First-principles data

* VSiB (space group #63): DFT-PBE elastic modulus (E) 439 GPa
* YCo4B (space group P6/mmm), no spin: DFT-r2SCAN elastic modulus (E) 209 GPa
* FeK$_{2}$Se$_{2}$ (space group #72): r²SCAN+rVV10 elastic modulus (E) 29 GPa
* TlBa (space group #221): DFT-r2SCAN elastic modulus (E) 38 GPa
* Be$_{2}$Cu$_{5}$Y$_{3}$Si$_{5}$ (space group #44): DFT-PBE elastic modulus (E) 181 GPa
* PbZr5Te3Se (space group P3m1): DFT-r2SCAN elastic modulus (E) 134 GPa
* Ir$_{3}$LaB$_{2}$ (space group #191): DFT-r2SCAN elastic modulus (E) 304 GPa
* Bi$_{2}$Au$_{3}$K$_{3}$ (space group #166): r²SCAN+rVV10 elastic modulus (E) 31 GPa
* Ni$_{3}$Mg$_{5}$Li$_{2}$O$_{10}$ (space group #2): DFT-r2SCAN elastic modulus (E) 271 GPa
* AgAuHgP2 (space group Cmcm): r²SCAN+rVV10 elastic modulus (E) 57 GPa
* GdN (space group #225): DFT-r2SCAN elastic modulus (E) 276 GPa
* Li4PtCdGe2 (space group R3m): DFT-r2SCAN elastic modulus (E) 86 GPa